{"formula": "amorphous SiO2 of low density", "case": "one N2 molecule", "xc": "PBE0-D3(BJ) on r2SCAN+rVV10 geometries", "remark": "not checked against measurements; the glass is a bond-switching model", "solution energy E_sol at the lowest-energy site (gas-phase reference, negative = bound, median over 5 simulation cells) [eV]": -0.26}
{"formula": "amorphous silicon oxycarbide with 9% C and no H (modelled as Si42C10O64)", "case": "one H2O molecule", "xc": "rev-vdW-DF2 on r2SCAN+rVV10 geometries", "remark": "not checked against measurements; the glass is a bond-switching model; for the intact gas, which may also react with the glass", "solution energy E_sol at the lowest-energy site (gas-phase reference, negative = bound, median over 5 simulation cells) [eV]": -0.74}
{"formula": "Si32C16O48H32 supercell representing OSG (SiCOH) with one CH2 bridge per three oxygen bridges", "case": "one Kr atom", "xc": "r2SCAN+rVV10", "remark": "not checked against measurements; the glass is a bond-switching model", "solution energy E_sol at the lowest-energy site (gas-phase reference, negative = bound, median over 5 simulation cells) [eV]": -0.29, "zero-point-corrected solution energy at the lowest-energy site (gas-phase reference, negative when bound, median over 5 cells) [eV]": -0.29}
{"formula": "hydrogen-containing amorphous carbon (36 at.% H, cell formula C96H54)", "case": "one He atom", "xc": "PBE0-D3(BJ) on r2SCAN+rVV10 geometries", "remark": "not checked against measurements; the glass is a bond-switching model", "solution energy E_sol at the lowest-energy site (gas-phase reference, negative = bound, median over 5 simulation cells) [eV]": -0.04}